Calculated properties

Compound, Case, Theory, Remark, BE(Ir 4f7/2) relative to the Fermi edge with single-line experimental calibration [eV], ΔEB(Ir 4f7/2) relative to the substrate line [eV]
Ir(111) (clean surface), "Ir atom (bonded to 5 C, and to 3 Ir of the surface) of intact adsorbed (1,5-cyclooctadiene)(ethylcyclopentadienyl)iridium, θ = 0.63 nm⁻²", RPBE ΔSCF on r2SCAN+rVV10 geometries, "its lab check passed, but had no case like this; partly dissociated, with a bond stretched by over 18%; less sure for a transition metal in a compound", 60.77, -0.04